## trigonal SiC (P3m1, trigonal), at 4.5 gigapascals
GGA-PBE results
mean electron mass: 0.35 electron masses
lab value: SiC (α, P63mc) at ambient pressure: electron mass = 0.6 m_e (averaged effective mass)

## Al4P2AsSb (R3m)
GGA-PBE results
mean electron mass: 0.34 electron masses

## GaTe, 2D slab
GGA-PBEsol results
mean electron mass: 0.27 electron masses

## příbramite (CuSbSe2) (Pnma), +3% biaxial strain in the (001) plane
r²SCAN results
mean electron mass: 0.35 electron masses

## monoclinic Sc2YAlN4 (Cm, monoclinic)
GGA-PBE results
mean electron mass: 0.28 electron masses

## orthorhombic LiInSeTe (I212121, orthorhombic), ε_biax = +0.75% in the (001) plane
AM05 results
mean electron mass: 0.21 electron masses

## monoclinic ordered Sn0.5Si0.5O2 (P2, monoclinic)
LDA results
mean electron mass: 0.51 electron masses

## PbTiBr6, 2D slab, +0.8% uniaxial strain along the shortest lattice vector
LDA results
remark: doubtful
mean electron mass: 2.30 electron masses

## cubic Sc2O3 (Ia-3, cubic), lattice fixed to that of In2O3
LDA results
mean electron mass: 1.28 electron masses

## tetragonal MgZnSnSe4 (I-4, tetragonal)
GGA-PBEsol results
mean electron mass: 0.16 electron masses

## monoclinic ordered In0.25Ga0.5Al0.25P (Pm, monoclinic), uniaxially strained by -1% along [001]
LDA results
remark: doubtful
mean electron mass: 0.16 electron masses

## Sn3GeSi2N8 (Pm)
GGA-PBEsol results
mean electron mass: 0.25 electron masses

## orthorhombic LiInSe2 (Pna21, orthorhombic), ε_biax = -3% in the (010) plane
WC results
mean electron mass: 0.21 electron masses

## rhombohedral ZnSiO3 (R32, rhombohedral)
GGA-PBE results
mean electron mass: 0.30 electron masses

## GeSi2O6 (C2)
GGA-PBE results
mean electron mass: 0.55 electron masses

## tetragonal ScNbO4 (P-4m2, tetragonal)
GGA-PBE results
remark: doubtful
mean electron mass: 0.64 electron masses